DFT results

Formula; Symmetry; Theory; Result
Cs₄Pm₃TbSe₈; R-3m; r2SCAN+rVV10; "energy above hull 2 meV/atom; density 5.48 g/cm³"
TaNbSe₃; Ama2; r2SCAN+rVV10; volume 21.5 Å³/atom
Ba₂SeS; I4₁/amd; r2SCAN+rVV10; "bulk over shear modulus 1.74; longitudinal sound speed 4.06 km/s; transverse sound speed 2.32 km/s; mean sound speed 2.57 km/s; Debye temperature 236 K; minimum lattice thermal conductivity 0.46 W/(m K)"
C13H11NSSe; P-1; r2SCAN+rVV10; "field gradient Vzz (S) -22.6 ×10²¹ V/m²; field gradient's asymmetry (S) 0.80; quadrupole coupling size (S) 37.9 MHz; highest NQR line (S) 20.9 MHz"
tetragonal YNbO₄; I4₁/a; r2SCAN; "field gradient Vzz (Y) -1.78 ×10²¹ V/m²; field gradient's asymmetry (Y) 0.00; field gradient Vzz (Nb) 8.32 ×10²¹ V/m²; field gradient's asymmetry (Nb) 0.00; quadrupole coupling size (Nb) 64.4 MHz; highest NQR line (Nb) 10.7 MHz"
C₁₀H₁₀N₂O₇S₂Zn₂; C2/c; r2SCAN+rVV10 shifted to the HSE06 gap; "refractive index at 589 nm (at 48° from a) 1.71; refractive index at 589 nm (along b) 1.72; refractive index at 589 nm (at 36° from c) 1.95"
TiNbAu₆; C2/m; r2SCAN; "nearest neighbours (Ti–Au) 2.82 Å; nearest neighbours (Au–Au) 2.84 Å; nearest neighbours (Nb–Au) 2.85 Å"
MnPtZnGa; I-4m2; r2SCAN; net magnetic moment 0.00 μB/atom
UAsTe; P4/nmm; r2SCAN+rVV10; states at the Fermi level 0.77 per eV per atom
Ba₃Zn₂Ge₄; C2/m; r2SCAN; "elastic constant (C11) 82.7 GPa; elastic constant (C12) 28.0 GPa; elastic constant (C13) 22.1 GPa; elastic constant (C22) 100 GPa; elastic constant (C23) 23.9 GPa; elastic constant (C33) 96.8 GPa"
Sc₆Ru₅Au; Immm; r2SCAN; "states at the Fermi level per eV per atom of its element (Sc 3d) 0.45; states at the Fermi level per eV per atom of its element (Ru 4d) 0.38; states at the Fermi level per eV per atom of its element (Au 5d) 0.076"
Fr₂Th(AsO₄)₂; I4₁/amd; r2SCAN; volume 19.7 Å³/atom
HfNiRh₄Zn₂; P4/mmm; r2SCAN; volume 14.0 Å³/atom
Nd₂MgPtO₆; P2₁/c; r2SCAN; "mean Bader charge (Nd) 2.21 e; mean Bader charge (Mg) 1.76 e; mean Bader charge (Pt) 1.54 e; mean Bader charge (O) -1.29 e"
HfNbSi; Pnma; r2SCAN; resistivity times mean free path along worst axis 23.8 ×10⁻¹⁶ Ω m²
Y₂ScVO₆; R3; r2SCAN+U; calculated band gap 1.56 eV
Y₅AgGa₄; P4/mmm; r2SCAN; resistivity times mean free path along worst axis 59.6 ×10⁻¹⁶ Ω m²
Ti₂ZnSn; I4/mmm; r2SCAN; "field gradient Vzz (Ti) 3.46 ×10²¹ V/m²; field gradient's asymmetry (Ti) 0.00; quadrupole coupling size (Ti) 20.7 MHz; highest NQR line (Ti) 4.43 MHz; field gradient Vzz (Zn) -6.56 ×10²¹ V/m²; field gradient's asymmetry (Zn) 0.00"
LuIr₃B₂; P6/mmm; r2SCAN; "shear modulus 135 GPa; Young's modulus 348 GPa; Poisson ratio 0.29; density 16.3 g/cm³; hydrostatic bulk modulus 270 GPa; universal anisotropy index 0.36"
HfNiCuSi₂; I-4m2; r2SCAN; "elastic constant (C11) 264 GPa; elastic constant (C12) 118 GPa; elastic constant (C13) 136 GPa; elastic constant (C33) 290 GPa; elastic constant (C44) 104 GPa; elastic constant (C66) 103 GPa"
SrAu₄Ga₄; P4₂/nmc; r2SCAN; resistivity times mean free path along worst axis 22.9 ×10⁻¹⁶ Ω m²
Hf₂Mn₃Ge; R-3m; r2SCAN; "electrons per atom (filled shells, Ge 4p) 3.2; band centre from the Fermi level (filled shells, Ge 4p) -3.89 eV"
CuFe₂InSe₄; I-42m; r2SCAN; mean electron effective mass 0.80 m_e
InTiSe₂; R-3m; r2SCAN; "permittivity at 633 nm (ε1) -2.0; permittivity at 633 nm (ε2) 8.9"
Zr₃Rh₂Au; P4/mmm; r2SCAN; resistivity times mean free path along worst axis 25.7 ×10⁻¹⁶ Ω m²
Mg₃In₂I₈; C2/m; r2SCAN+rVV10; "mean Bader charge (Mg) 1.68 e; mean Bader charge (In) 0.67 e; mean Bader charge (I) -0.80 e"
Cs₂LiAlH₆; P-3m1; r2SCAN; "shear modulus 13.4 GPa; Young's modulus 32.7 GPa; Poisson ratio 0.22; density 3.13 g/cm³; hydrostatic bulk modulus 19.5 GPa; universal anisotropy index 1.3"
In2CrTe4; P-3m1; r2SCAN with spin–orbit coupling; "magnetic anisotropy constant 0.37 MJ/m³; magnetic anisotropy energy 0.54 meV per magnetic atom; spin magnetisation 0.20 T"
Co₂CuGe₂; Pmma; r2SCAN; "magnetisation 0.16 T; spin polarisation at Fermi level 0.0 %"
GdY₃(PO₄)₄; Cm; r2SCAN; "other spins edge below the valence band top 0.00 eV; other spins edge above the conduction band bottom 1.30 eV"
K₂Cu₃ZrF₁₂; C2; r2SCAN+U; "field gradient Vzz (K) 0.75 ×10²¹ V/m²; field gradient's asymmetry (K) 0.68; quadrupole coupling size (K) 1.10 MHz; highest NQR line (K) 0.591 MHz; field gradient Vzz (Zr) -1.75 ×10²¹ V/m²; field gradient's asymmetry (Zr) 0.86"
Rb2CdPu3O12; P1; r2SCAN shifted to the HSE06 gap; "refractive index at long wavelengths 2.08; electronic permittivity 4.34; refractive index at 589 nm 2.26; birefringence at long wavelengths 0.111; birefringence at 589 nm 0.285; onset of direct absorption at 1 per μm 2.41 eV"